Simulation summary

[PET-OMat-S (machine-learned potential)] Na2BaS2 (I4/mmm): G_VRH = 10.67 GPa, VRH-averaged elastic modulus E = 29.08 GPa, stiffness matrix element C11 = 76.44 GPa, stiffness matrix element C12 = 9.42 GPa, stiffness matrix element C13 = 18.12 GPa, stiffness matrix element C33 = 75.21 GPa
[PET-OMAD-S (machine-learned potential)] Nb2WMo (Pmmm, #47): G_VRH = 63.42 GPa, VRH-averaged elastic modulus E = 172.8 GPa, ν_H = 0.363, longitudinal sound speed in the polycrystalline material = 4.997 km s⁻¹, shear sound speed (polycrystalline) = 2.320 km s⁻¹, elastic Debye temperature θ_D = 306.2 K
[SevenNet-l3i5 (machine-learned potential)] LaPtZnAl2 (I4mm, #107): G_VRH = 16.54 GPa, VRH-averaged elastic modulus E = 46.58 GPa, stiffness matrix element C11 = 100.3 GPa, stiffness matrix element C12 = 60.51 GPa, stiffness matrix element C13 = 84.58 GPa, stiffness matrix element C33 = 133.3 GPa
[Stillinger-Weber (force field)] Hg8SSe7 (P3m1, #156): G_VRH = 19.41 GPa, VRH-averaged elastic modulus E = 51.95 GPa, stiffness matrix element C11 = 80.99 GPa, stiffness matrix element C12 = 41.91 GPa, stiffness matrix element C13 = 37.81 GPa, stiffness matrix element C33 = 84.70 GPa
[MACE-MPA-0 (machine-learned potential)] FeRuIr6 (Cmmm) (remark: not the ground state): G_VRH = 214.5 GPa, VRH-averaged elastic modulus E = 539.2 GPa, largest normal-mode wavenumber at the simulation cell's Brillouin-zone center = 193.3 cm-1, mixing energy relative to RuIr3 and FeIr3 in the I4/mmm structure = 1.595 meV/atom, ν_H = 0.257, longitudinal sound speed in the polycrystalline material = 5.845 km s⁻¹
[DFT (PBEsol)] InGa2Al3As4Sb2 (Cm, #8): G_VRH = 32.51 GPa, VRH-averaged elastic modulus E = 82.72 GPa, largest normal-mode wavenumber at the simulation cell's Brillouin-zone center = 351.9 cm-1, mixing energy relative to In3Al3As4Sb2 and Ga3Al3As4Sb2 in the Cm structure = -0.338 meV/atom, ν_H = 0.272, Vickers hardness H_V from an empirical formula = 4.910 GPa
[PET-OMAD-S (machine-learned potential)] Cd2Hg2SSeTe2 (Amm2, #38): G_VRH = 12.90 GPa, VRH-averaged elastic modulus E = 35.42 GPa, largest normal-mode wavenumber at the simulation cell's Brillouin-zone center = 227.3 cm-1, mixing energy relative to Hg4SSeTe2 and Cd4SSeTe2 in the Amm2 structure = 3.801 meV/atom, ν_H = 0.373, longitudinal sound speed in the polycrystalline material = 3.065 km s⁻¹
[DFT (PBEsol)] BaSrAg2PAs (Imm2, #44): G_VRH = 34.39 GPa, VRH-averaged elastic modulus E = 85.94 GPa, largest normal-mode wavenumber at the simulation cell's Brillouin-zone center = 264.5 cm-1, mixing energy relative to Sr2Ag2PAs and Ba2Ag2PAs in the P-6m2 structure = 8.379 meV/atom, ν_H = 0.249, longitudinal sound speed in the polycrystalline material = 4.097 km s⁻¹
[SevenNet-l3i5 (machine-learned potential)] Cu4Hg2SiGeS8 (Pm, #6): G_VRH = 23.74 GPa, VRH-averaged elastic modulus E = 63.65 GPa, ν_H = 0.341, longitudinal sound speed in the polycrystalline material = 4.333 km s⁻¹, shear sound speed (polycrystalline) = 2.131 km s⁻¹, elastic Debye temperature θ_D = 262.0 K
[DFT (PBEsol)] CuHg2GaS4 (I-4, #82): G_VRH = 24.07 GPa, VRH-averaged elastic modulus E = 64.95 GPa, stiffness matrix element C11 = 92.70 GPa, stiffness matrix element C12 = 63.62 GPa, stiffness matrix element C13 = 61.88 GPa, stiffness matrix element C33 = 86.56 GPa
[DFT (PBEsol)] Ba2Ag2SeTeH2 (P4mm, #99): G_VRH = 20.49 GPa, VRH-averaged elastic modulus E = 52.62 GPa, stiffness matrix element C11 = 91.36 GPa, stiffness matrix element C12 = 23.22 GPa, stiffness matrix element C13 = 33.62 GPa
[r2SCAN meta-GGA] Ca3STe2 (P-3m1): G_VRH = 30.10 GPa, VRH-averaged elastic modulus E = 74.00 GPa, stiffness matrix element C11 = 82.28 GPa, stiffness matrix element C12 = 24.77 GPa, stiffness matrix element C13 = 29.47 GPa
[DFT (PBEsol)] InLuZn (P-62m): G_VRH = 50.48 GPa, VRH-averaged elastic modulus E = 124.9 GPa, stiffness matrix element C11 = 144.3 GPa, stiffness matrix element C12 = 40.35 GPa, stiffness matrix element C13 = 57.21 GPa, stiffness matrix element C33 = 115.1 GPa
[MACE-MPA-0 (machine-learned potential)] Fe2AlGa3O8 (R-3m, #166) (remark: not the ground state): G_VRH = 54.86 GPa, VRH-averaged elastic modulus E = 148.4 GPa, stiffness matrix element C11 = 260.9 GPa, stiffness matrix element C12 = 135.1 GPa, stiffness matrix element C13 = 109.4 GPa, stiffness matrix element C33 = 283.7 GPa
[SevenNet-l3i5 (machine-learned potential)] Cd3Hg2SSe4 (R3m, #160): G_VRH = 13.62 GPa, VRH-averaged elastic modulus E = 37.15 GPa, stiffness matrix element C11 = 67.44 GPa, stiffness matrix element C12 = 36.55 GPa, stiffness matrix element C13 = 32.60 GPa, stiffness matrix element C33 = 72.15 GPa
[SevenNet-0 (machine-learned potential)] Cs2AuCuSe2 (C2/m, #12): G_VRH = 6.72 GPa, VRH-averaged elastic modulus E = 17.24 GPa, ν_H = 0.283, longitudinal sound speed in the polycrystalline material = 2.125 km s⁻¹, shear sound speed (polycrystalline) = 1.169 km s⁻¹, elastic Debye temperature θ_D = 114.9 K
[PET-OMat-S (machine-learned potential)] ScAgAlSn (Pmmm, #47): G_VRH = 38.16 GPa, VRH-averaged elastic modulus E = 97.97 GPa, ν_H = 0.284, longitudinal sound speed in the polycrystalline material = 4.490 km s⁻¹, shear sound speed (polycrystalline) = 2.468 km s⁻¹, elastic Debye temperature θ_D = 302.9 K
[MACE-MPA-0 (machine-learned potential)] Zr3W3Ge2Si (P-62m): G_VRH = 91.57 GPa, VRH-averaged elastic modulus E = 235.5 GPa, stiffness matrix element C11 = 293.2 GPa, stiffness matrix element C12 = 130.0 GPa, stiffness matrix element C13 = 123.9 GPa, stiffness matrix element C33 = 307.0 GPa
[MACE-MPA-0 (machine-learned potential)] Co5Al2In (I4/mmm, #139): G_VRH = 82.65 GPa, VRH-averaged elastic modulus E = 213.1 GPa, largest normal-mode wavenumber at the simulation cell's Brillouin-zone center = 338.1 cm-1, ν_H = 0.289, longitudinal sound speed in the polycrystalline material = 6.007 km s⁻¹, shear sound speed (polycrystalline) = 3.271 km s⁻¹
[MACE-MPA-0 (machine-learned potential)] Ta6AlSn (Pm-3, #200): G_VRH = 70.83 GPa, VRH-averaged elastic modulus E = 188.0 GPa, stiffness matrix element C11 = 306.4 GPa, stiffness matrix element C12 = 118.4 GPa, stiffness matrix element C44 = 58.55 GPa, ν_H = 0.327
[PET-OMat-S (machine-learned potential)] Li3CoNi5Ge3 (Imm2): G_VRH = 35.95 GPa, VRH-averaged elastic modulus E = 99.00 GPa, largest normal-mode wavenumber at the simulation cell's Brillouin-zone center = 466.3 cm-1, mixing energy relative to LiCo2Ge and LiNi2Ge in the Fm-3m structure = -2.754 meV/atom, ν_H = 0.377, longitudinal sound speed in the polycrystalline material = 5.012 km s⁻¹
[DFT (PBEsol)] TiRuRhAl (P4mm, #99): G_VRH = 108.2 GPa, VRH-averaged elastic modulus E = 279.2 GPa, stiffness matrix element C11 = 348.3 GPa, stiffness matrix element C12 = 177.6 GPa, stiffness matrix element C13 = 135.3 GPa, stiffness matrix element C33 = 400.6 GPa
[Stillinger-Weber (force field)] Zn7Se2S4Te (Cm, #8): G_VRH = 34.95 GPa, VRH-averaged elastic modulus E = 92.33 GPa, largest normal-mode wavenumber at the simulation cell's Brillouin-zone center = 445.5 cm-1, mixing energy relative to Zn7Se6Te and Zn7S6Te in the Imm2 structure = 5.260 meV/atom, ν_H = 0.321, longitudinal sound speed in the polycrystalline material = 5.323 km s⁻¹
[PET-OMAD-S (machine-learned potential)] Al5N2As2Sb (R3m, #160): G_VRH = 29.12 GPa, VRH-averaged elastic modulus E = 77.55 GPa, stiffness matrix element C11 = 96.10 GPa, stiffness matrix element C12 = 46.48 GPa, stiffness matrix element C13 = 67.10 GPa, stiffness matrix element C33 = 185.3 GPa